HfCl2⁺ formation from gas-phase HfCl2I (e⁻ + HfCl2I → HfCl2⁺ + I + 2e⁻); CCSD(T)//ωB97X-D3(BJ) (remark: not checked against measurements); minimum energy thermochemically required for the reaction at 0 K: 11.17 eV
gas-phase dissociative ionization e⁻ + OtBu → tBu⁺ + O + 2 e⁻, parent molecule: tert-butoxyl radical; B2GP-PLYP-D3(BJ)//ωB97X-D3(BJ) (remark: not checked against measurements); minimum energy thermochemically required for the reaction at 0 K: 10.50 eV
the gas-phase dissociative ionization e⁻ + MoO2EtCl → MoO2Cl⁺ + C2H5 + 2 e⁻; B2GP-PLYP-D3(BJ)//ωB97X-D3(BJ) (remark: not checked against measurements); minimum energy thermochemically required for the reaction at 0 K: 12.03 eV
the gas-phase dissociative ionization e⁻ + AlCl(NMe2)2 → AlCl(NMe2) + NMe2⁺ + 2 e⁻; ωB97M-V//ωB97X-D3(BJ) (remark: not checked against measurements; a ground state's spin is unsure; the ion is taken intact, though it has a lower isomer); minimum energy thermochemically required for the reaction at 0 K: 12.80 eV
gas-phase dissociative ionization e⁻ + AsMe2(iPr) → AsMe(iPr) + CH3⁺ + 2 e⁻; CCSD(T)//ωB97X-D3(BJ) (remark: not checked against measurements); minimum energy thermochemically required for the reaction at 0 K: 12.59 eV
the gas-phase dissociative electron attachment e⁻ + SnH2Et → SnH2⁻ + C2H5; ωB97M-V//ωB97X-D3(BJ) (remark: not checked against measurements); minimum energy thermochemically required for the reaction at 0 K: 0.41 eV
gas-phase dissociative ionization e⁻ + B(O)Me → BMe⁺ + O + 2 e⁻; B2GP-PLYP-D3(BJ)//ωB97X-D3(BJ) (remark: not checked against measurements); minimum energy thermochemically required for the reaction at 0 K: 17.92 eV
the gas-phase dissociative ionization e⁻ + Ni(CO)2 → Ni(CO)⁺ + CO + 2 e⁻; B2GP-PLYP-D3(BJ)//ωB97X-D3(BJ) (remark: not checked against measurements); minimum energy thermochemically required for the reaction at 0 K: 10.74 eV